Calculated properties

Q: What does ωB97X-D3(BJ) give for the product complex (PC) for the silylation Co(CH2CHCH2)(CO)3(g) + Si2H6(g) → Co(SiH3)(CO)3(g) + SiH3CH2CHCH2(g) (singlet)?
A: The ΔS with respect to the free reactants at 298 K and 1 bar is -172.5 J/(mol K), the length of the extra carbon-silicon bond connecting the two reaction partners is 2.62 Å, the Mayer bond order of the additional C–Si bond between the two reactants is 0.13 and the net Hirshfeld charge on the first reactant moiety is -0.02 e.

Task: estimate the rev-vdW-DF2 result for Ir(CH2CHCH2)(CH2CCH2) adsorbed on Si-terminated IrSi(011) (axes b < a < c) (remark: this method missed its lab check).
Answer: E_form (ref. Ir(s), CH4(g), H2(g)) 4.85 eV